{"compound": "NaNbO3", "space_group": "Amm2", "system": "-2% uniaxial strain along [010]", "method": "PBEsol", "remark": "doubtful", "directional harmonic mean hole mass ⟨1/mh*⟩⁻¹ [m_e]": 1.612}
{"compound": "SnBiInTe4", "system": "2D sheet, -0.75% in-plane biaxial strain", "method": "LDA", "remark": "doubtful: the gap is so narrow that the bands may be inverted", "directional harmonic mean hole mass ⟨1/mh*⟩⁻¹ [m_e]": 0.228}
{"compound": "orthorhombic NaLiTa2O6", "space_group": "Cmmm, orthorhombic", "method": "PBE", "remark": "doubtful", "directional harmonic mean hole mass ⟨1/mh*⟩⁻¹ [m_e]": 1.745}
{"compound": "monoclinic Ga7AlP3As5", "space_group": "Pm, monoclinic", "system": "+1% equibiaxial strain in (001)", "method": "PBEsol", "directional harmonic mean hole mass ⟨1/mh*⟩⁻¹ [m_e]": 0.141, "E_strain [meV atom⁻¹]": 2.131, "direction-averaged in-plane stress σip (positive for tension) [GPa]": 1.661}
{"compound": "tetragonal LiBaGaP2", "space_group": "I-4m2, tetragonal", "method": "PBE+D3", "directional harmonic mean hole mass ⟨1/mh*⟩⁻¹ [m_e]": 0.265}
{"compound": "MgGeO3", "space_group": "R32", "system": "-1.6% biaxial strain in the (11-20) plane", "method": "PBE", "remark": "doubtful", "directional harmonic mean hole mass ⟨1/mh*⟩⁻¹ [m_e]": 2.377}
{"compound": "monoclinic K4ZrCO6", "space_group": "C2, monoclinic", "system": "in the K4TiCO6 lattice", "method": "r2SCAN", "directional harmonic mean hole mass ⟨1/mh*⟩⁻¹ [m_e]": 3.363}
{"compound": "monoclinic SnGe3Te4", "space_group": "Cm, monoclinic", "method": "r2SCAN", "directional harmonic mean hole mass ⟨1/mh*⟩⁻¹ [m_e]": 0.174}
{"compound": "trigonal TiSiC2", "space_group": "P3m1, trigonal", "system": "+2% biaxial (0001) strain at constant perpendicular cell length", "method": "r2SCAN", "directional harmonic mean hole mass ⟨1/mh*⟩⁻¹ [m_e]": 0.646, "E_strain [meV atom⁻¹]": 11.92, "direction-averaged in-plane stress σip (positive for tension) [GPa]": 8.540}
{"compound": "tetragonal BaCaTi2O6", "space_group": "P4mm, tetragonal", "method": "SCAN", "directional harmonic mean hole mass ⟨1/mh*⟩⁻¹ [m_e]": 1.408}
{"compound": "trigonal K2BiAsSnS6", "space_group": "P3, trigonal", "system": "+2% equibiaxial strain in (0001)", "method": "r2SCAN", "directional harmonic mean hole mass ⟨1/mh*⟩⁻¹ [m_e]": 1.167, "E_strain [meV atom⁻¹]": 5.967, "direction-averaged in-plane stress σip (positive for tension) [GPa]": 1.780}
{"compound": "chalcostibite copper antimony disulfide", "system": "-0.8% equibiaxial strain in (001)", "method": "PBE+D3(BJ)", "directional harmonic mean hole mass ⟨1/mh*⟩⁻¹ [m_e]": 2.094}